Simulation summary

We ran G0W0@ωB97X-D3(BJ)//ωB97X-D3(BJ) on gaseous Co(MeCp)(C4H6) (name: (butadiene)(methylcyclopentadienyl)cobalt) (remark: not checked against measurements) and found that its EB of occupied level 7 (numbered from the HOMO, degenerate levels grouped) is 9.3 eV, its EB of occupied level 8 (numbered from the HOMO, degenerate levels grouped) is 11.2 eV, its EB of occupied level 9 (numbered from the HOMO, degenerate levels grouped) is 12.6 eV, its EB of occupied level 10 (numbered from the HOMO, degenerate levels grouped) is 12.8 eV, its EB of occupied level 11 (numbered from the HOMO, degenerate levels grouped) is 13.4 eV and its EB of occupied level 12 (numbered from the HOMO, degenerate levels grouped) is 13.5 eV.
We ran G0W0@ωB97X-D3(BJ)//ωB97X-D3(BJ) on gaseous SeH(NEtMe) (name: (ethylmethylamido)hydridoselenium) and found that its EB of occupied level 7 (numbered from the HOMO, degenerate levels grouped) is 13.8 eV, its EB of occupied level 8 (numbered from the HOMO, degenerate levels grouped) is 14.8 eV, its EB of occupied level 9 (numbered from the HOMO, degenerate levels grouped) is 15.5 eV, its EB of occupied level 10 (numbered from the HOMO, degenerate levels grouped) is 15.9 eV, its EB of occupied level 11 (numbered from the HOMO, degenerate levels grouped) is 16.2 eV and its EB of occupied level 12 (numbered from the HOMO, degenerate levels grouped) is 19.3 eV.
We ran G0W0@ωB97X-D3(BJ)//ωB97X-D3(BJ) on gaseous Ru(allyl)(CO)3 (name: (allyl)tricarbonylruthenium) (remark: not checked against measurements) and found that its EB of occupied level 7 (numbered from the HOMO, degenerate levels grouped) is 11.7 eV, its EB of occupied level 8 (numbered from the HOMO, degenerate levels grouped) is 13.6 eV, its EB of occupied level 9 (numbered from the HOMO, degenerate levels grouped) is 15.0 eV, its EB of occupied level 10 (numbered from the HOMO, degenerate levels grouped) is 15.4 eV, its EB of occupied level 11 (numbered from the HOMO, degenerate levels grouped) is 15.7 eV and its EB of occupied level 12 (numbered from the HOMO, degenerate levels grouped) is 15.9 eV.
We ran G0W0@ωB97X-D3(BJ)//ωB97X-D3(BJ) on gaseous Si(OH)3(OEt) (name: ethoxytrihydroxysilane) and found that its EB of occupied level 7 (numbered from the HOMO, degenerate levels grouped) is 13.7 eV, its EB of occupied level 8 (numbered from the HOMO, degenerate levels grouped) is 14.0 eV, its EB of occupied level 9 (numbered from the HOMO, degenerate levels grouped) is 14.2 eV, its EB of occupied level 10 (numbered from the HOMO, degenerate levels grouped) is 15.1 eV, its EB of occupied level 11 (numbered from the HOMO, degenerate levels grouped) is 16.2 eV and its EB of occupied level 12 (numbered from the HOMO, degenerate levels grouped) is 16.7 eV.